DFT results

We ran DFT-PBE on a 2D sheet of cobaltous chloride (uniaxial strain of +2% in the sheet plane, transverse to the shortest primitive vector, no Poisson relaxation) (remark: without LO-TO splitting) and found that its top zone-centre optical mode is 239 cm⁻¹.
We ran CHGNet 0.3.0 (machine-learned potential) on tetragonal N2TaTi [No. 123] ((001) in-plane biaxial strain of +2.4%) and found that its min. optical phonon freq. at Γ (imag. as negative) is -134.3 cm⁻¹.
Experiment gives SiC (phase not stated) a formation enthalpy of -65.3 kJ/mol (298 K). We ran DFT-PBE on 18H-carborundum (remark: doubtful: it includes the strain energy of another functional's geometry) and found that its formation enthalpy is -0.3 eV atom⁻¹.
We ran r2SCAN+D4 on trigonal In2SSe2 [No. 156] (P = 3 GPa) and found that its theoretical E_gap is 0.2 eV.
We ran DFT-PBEsol on Ti2Mo2C3 [R3m] (-1% biaxial strain in the (0001) plane) and found that its average DOS within approximately ±0.2 eV of the Fermi level is 0.520 states/eV per atom, its strain energy per atom is 3.937 meV per atom and its average in-plane stress (tensile positive) is -5.679 GPa.
When rhombohedral ordered PbZr0.5Ti0.5O3 [No. 160] is calculated with DFT-PBE, the lattice constant a is 5.777 angstrom, the lattice parameter c is 14.39 angstrom, the density is 7.778 g cm⁻³ and the average nearest-neighbor distance ⟨dNN⟩ is 2.067 angstrom.
We ran r2SCAN+D3(BJ) on tetragonal carbon dioxide [No. 119] (remark: doubtful: it includes the strain energy of another functional's geometry) and found that its formation enthalpy is -1.0 eV atom⁻¹.
When monoclinic Co5Fe7Ni2 [No. 10] ((001) in-plane biaxial strain of -1%) is calculated with PET-OMat-S (machine-learned potential), the volume is 11 Å³/atom.
We ran MACE-MPA-0 (machine-learned potential) on orthorhombic vanadium(V) sulfide [No. 65] (P = 1.5 GPa) and found that its volume is 21 Å³/atom.
When rhombohedral Co3Ga3MnPb [No. 146] ((0001) in-plane biaxial strain of -1%) is calculated with PW91 (remark: doubtful), the average DOS within approximately ±0.2 eV of the Fermi level is 0.418 states/eV per atom and the spin polarization near EF is -13.86 %.
We ran DFT (LDA) on Mo2Ti2Si3Ge [Pm] (+1% biaxial strain in the (001) plane) and found that its theoretical E_gap is 0.0 eV.
We ran PET-OMat-S (machine-learned potential) on tetragonal Ba2O6RuSn [No. 123] (+2% strain applied along the [100] axis) and found that its strain energy per atom is 3.426 meV per atom and its σ (uniaxial, tension positive) is 3.885 GPa.
In experiments on Al (Fm-3m), the bulk modulus is 70 GPa (approximate). We ran DFT-r2SCAN on aluminium and found that its bulk modulus B is 93 GPa.
When a sheet of BiTeI (-0.75% biaxial strain in its plane) is calculated with DFT-PBE, the strain energy per atom is 0.709 meV per atom and the average in-plane stress σ2D (+ tensile, − compressive) is -0.265 N/m.
When trigonal CaMn2Sb2 [No. 164] (P = 4 GPa) is calculated with HSEsol, the net spin moment is 0.0 μ_B/atom.
We ran DFT-PBEsol on KTlSnF6 [P3m1] and found that its formation enthalpy is -2.5 eV atom⁻¹.
In experiments on GeTe (R3m), the hole mass is 0.3 m_e (2e+20 carriers per cm³, density-of-states). We ran DFT-PBE on alpha-GeTe [R3m] (-1.5% biaxial strain in the (0001) plane) (remark: doubtful: the gap is so narrow that the bands may be inverted) and found that its hole effective mass (harmonic mean over directions) is 0.118 m_e.
We ran DFT-r2SCAN on trigonal ordered AgCl0.25I0.75 [No. 156] and found that its hole effective mass (harmonic mean over directions) is 0.735 m_e.
Experiment gives CrSi2 (C40, P6222) a density of 5 g/cm³ (pycnometry). We ran DFT-PBEsol on CrSi2 [I4/mmm] and found that its density is 5.156 g cm⁻³, its average nearest-neighbor distance ⟨dNN⟩ is 2.450 angstrom, its lattice constant a is 3.053 angstrom, its lattice parameter c is 7.477 angstrom and its shortest interatomic distance involving Cr is 2.478 angstrom.
When Li2Pt5Zn5 [Cmm2] (-1% biaxial strain in the (001) plane) is calculated with DFT-PBEsol, the average DOS within approximately ±0.4 eV of the Fermi level is 0.345 states/eV per atom, the strain energy per atom is 2.148 meV per atom and the average in-plane stress (tensile positive) is -2.137 GPa.
We ran DFT (LDA) on tetragonal indium monobismuthide [No. 129] and found that its bulk modulus B is 42 GPa.
When MoCrNi2 [P4/mmm] (-2.4% biaxial strain in the (001) plane) is calculated with DFT-PBE (remark: doubtful), the mean carrier speed at the Fermi energy is 2.827 10⁵ m/s, the strain energy per atom is 17.20 meV per atom and the average in-plane stress (tensile positive) is -9.913 GPa.
We ran DFT-PBE on orthorhombic Ni3PtSi4 [No. 26] ((001) in-plane biaxial strain of +1.5%) and found that its maximum distance from Pt to its first-shell neighbors is 2.845 angstrom and its relative change in the (001) interplanar spacing is -1.598 %.
We ran DFT (LDA) on Hf2TiN3 [C2/m] and found that its average DOS within approximately ±0.4 eV of the Fermi level is 0.341 states/eV per atom.